1. In4GeSb2Te (I-42m): r²SCAN+rVV10 a-axis lattice thermal conductivity at 300 K (r2SCAN, phonon BTE) 6.33 W m-1 K-1, lattice thermal conductivity along the b axis at 300 K (BTE, r2SCAN) 6.33 W m-1 K-1, lattice contribution to the c-axis thermal conductivity at 300 K from Boltzmann transport theory at the r2SCAN level 5.72 W m-1 K-1, phonon mean free path at which the normalized cumulative κL reaches 0.5 (BTE with r2SCAN, T = 300 K) 140.1 nm, average lattice thermal conductivity κL at 300 K without isotope scattering (Boltzmann transport equation, r2SCAN) 6.16 W m-1 K-1, four-phonon contribution to the total scattering rate of heat-carrying phonons at 300 K (BTE, r2SCAN) 19.8 %